DFT results

Task: estimate the r2SCAN result for AuAlS2 in C2/c.
Answer: electric field gradient Vzz at Au -40.2 ×10²¹ V/m², EFG asymmetry parameter η at the Au site 0.20, unsigned quadrupole coupling constant (QCC) of Au 532 MHz and highest-frequency Au NQR line 268 MHz

Task: estimate the r2SCAN+rVV10 with HSE06 band edges result for a Bi2Te3/Sb2Te2Se heterobilayer (remark: unreliable, as it has next to no gap).
Answer: CBO (top layer − the bottom layer) -0.708 eV

Task: estimate the r2SCAN result for MoPd3Pt3 in P63/m.
Answer: electric field gradient Vzz at Pt -3.65 ×10²¹ V/m² and EFG asymmetry parameter η at the Pt site 0.45

Task: estimate the r2SCAN+SOC result for FePtPaO6 in P-31c.
Answer: magnetocrystalline anisotropy constant -0.24 MJ/m³ and anisotropy energy E_ani -0.16 meV per magnetic atom

Q: What does r2SCAN+rVV10 give for PdAu2Te6 in P-31m?
A: The unsigned quadrupole coupling constant (QCC) of Au is 65.3 MHz and the highest-frequency Au NQR line is 32.7 MHz.

Q: What does r2SCAN give for YPtZn in Cmcm?
A: The electric field gradient Vzz at Pt is 10.2 ×10²¹ V/m² and the EFG asymmetry parameter η at the Pt site is 0.34.

Q: What does r2SCAN give for CaIrZn3 in P4/nmm?
A: The unsigned quadrupole coupling constant (QCC) of Ir is 257 MHz and the highest-frequency Ir NQR line is 129 MHz.

Task: estimate the r2SCAN+rVV10 result for Rb6OBr3 in R-3c.
Answer: V/N 38.7 A^3/atom

Q: What does r2SCAN+SOC give for holes in 51R-SiC?
A: The thermoelectric power (TEP) at room temperature with doping of 1e+18 per cubic centimetre is 604 uV/K, the thermoelectric power (TEP) at room temperature with doping of 1e+19 per cubic centimetre is 406 uV/K, the thermoelectric power (TEP) at room temperature with doping of 1e+20 per cubic centimetre is 213 uV/K and the thermoelectric power (TEP) at room temperature with doping of 1e+21 per cubic centimetre is 69 uV/K.

Task: estimate the r2SCAN+rVV10 result for CdGa4Sb4Se in R3m.
Answer: root mean square atomic displacement (Cd, ∥ c, 298 K) 0.121 angstrom, rms vibrational amplitude of cadmium in a direction perpendicular to c at 298 K 0.144 angstrom, root mean square atomic displacement (Ga, ∥ c, 298 K) 0.113 angstrom, rms vibrational amplitude of gallium in a direction perpendicular to c at 298 K 0.113 angstrom, root mean square atomic displacement (Sb, ∥ c, 298 K) 0.105 angstrom and rms vibrational amplitude of antimony in a direction perpendicular to c at 298 K 0.106 angstrom

Task: estimate the r2SCAN+rVV10 result for NaCl-type LiI.
Answer: maximum phonon frequency at Γ with the non-analytical term correction 287 cm⁻¹ and LO phonon frequency at Γ 287 cm⁻¹

Q: What does r2SCAN+U give for AgFeO4 in P-1?
A: The elastic tensor component C11 is 103 GPa, the elastic tensor component C12 is 65.9 GPa, the elastic tensor component C13 is 70.2 GPa, the elastic tensor component C22 is 186 GPa, the elastic tensor component C23 is 73.8 GPa and the elastic tensor component C33 is 141 GPa.